Task: estimate the r2SCAN result for a neutral vacant nitrogen site (VN) (site 6 of 8) in In1 N8 Sc6 Y1 (#160) (48 atoms/cell).
Answer: calculated widest gap near the Fermi level 0.387 eV and calculated gap between filled and empty levels 0.000 eV

Task: estimate the HSE06 result for Pt2 Ti1 Zn2(100) surface (#12) (film thickness 9.2 Å) (remark: doubtful: it includes the strain energy of another functional's geometry).
Answer: surface energy 1.81 J/m2

Q: What does HSE06 give for a substitutional gold impurity at the titanium site (AuTi) in A15 Ti$_3$Pt (site fraction 1/24) (remark: doubtful: it includes the strain energy of another functional's geometry)?
A: The substitution energy is -0.29 eV.

Task: estimate the PBEsol result for Al substituting for Hg in HgCr2Se4 (I41/amd) (1 in 4).
Answer: substitution energy -0.93 eV

Task: estimate the BEEF-vdW result for C3 Mo1 Si1 Ta1 (#8).
Answer: volume 12.5 Å³/atom

Q: What does HSE06 give for a substitutional niobium impurity at the hafnium site (NbHf) in Hf1 In1 Mg2 (#123) (site fraction 1/8)?
A: The density of states within about 0.4 eV of the Fermi level is 0.345 states/eV per atom.

Q: What does HSE06 give for Au2 Ba1 S4 Sn1 (#20)?
A: The lattice constant a is 6.656 Å, the lattice constant b is 11.28 Å and the lattice constant c is 11.28 Å.

Task: estimate the r2SCAN+SOC result for ordered Hf$_{0.5}$Zr$_{0.5}$AsS(100) surface (#44) (film thickness 7.1 Å).
Answer: work function 4.22 eV

Q: What does LAK give for Mg7PbGe4 (C2/m) (close pair)?
A: The density of states within about 0.4 eV of the Fermi level is 0.269 states/eV per atom.

Task: estimate the PET-OMAD-S (machine-learned potential) result for ordered Cd$_{0.25}$Zn$_{0.25}$Hg$_{0.5}$Se$_{0.75}$Te$_{0.25}$ (#8).
Answer: volume 28.3 Å³/atom

Task: estimate the r2SCAN result for a neutral vacant palladium site (VPd) in Cd1 O4 Pd3 (#223) (vs. pure elements, 32 atoms/cell).
Answer: formation energy 1.33 eV

Task: estimate the r2SCAN result for the (010) surface of Au3In4Sb2 (Immm) (9.4 Å film).
Answer: calculated band gap 0.00 eV

Task: estimate the MGGAC result for the (100) face of avogadrite (potassium borofluoride) (film thickness 13.0 Å).
Answer: ionization energy 8.81 eV

Q: What does r2SCAN give for Mo2As3 (P-6m2)?
A: The calculated band gap is 0.00 eV.

Q: What does PBEsol give for a neutral vacant cobalt site (VCo) in C1 Co1 Tb1 (#131) (vs. pure elements, 24 atoms/cell)?
A: The formation energy is 2.64 eV.

Task: estimate the evGW0@r2SCAN result for Sb substituting for Se (next to 5 Ba and 1 Ca) in Ba3CaSe4 (Cmmm) (1 in 16) (remark: doubtful).
Answer: calculated widest gap near the Fermi level 1.210 eV

Task: estimate the HSE06 result for Cd substituting for Ag in LaY4Ag (P4/mmm) (1 in 4).
Answer: substitution energy -0.15 eV

Task: estimate the vdW-DF3-opt2 result for Al4 As4 Se1 Zn1(11$\bar{2}$0) surface (#160) (film thickness 4.0 Å) (remark: doubtful: it includes the strain energy of another functional's geometry).
Answer: surface energy 0.68 J/m2

Q: What does r2SCAN+rVV10 give for a neutral vacant lead site (VPb) (next to 3 S) in Pb5 S5 Te1 Zn1 (#1) (vs. pure elements, 24 atoms/cell)?
A: The formation energy is 2.58 eV.

Task: estimate the r2SCAN result for inverse Heusler Mn$_2$CoSb(110) surface (film thickness 8.3 Å).
Answer: net magnetic moment 2.20 μB/atom

Task: estimate the r2SCAN+D3(BJ)-ATM result for WRh2Al (P4/mmm).
Answer: calculated band gap 0.00 eV

Q: What does PBEsol give for Al1 Ca1 Ga2 Pd4(10$\bar{1}$0) surface (#166) (film thickness 5.0 Å) (remark: doubtful)?
A: The density of states within about 0.2 eV of the Fermi level is 0.409 states/eV per atom.

Q: What does PBEsol give for a (110)-oriented film of Fe3 Mn1 Pd1 Pt1 (approximately 8 Å thick, indexed in the unit cell of the ordered structure) (remark: doubtful)?
A: The net magnetic moment is 1.43 μB/atom.

Q: What does M05-2X give for Mg2Zn5S7 (R3m)?
A: The calculated widest gap near the Fermi level is 5.877 eV and the calculated gap between filled and empty levels is 5.877 eV.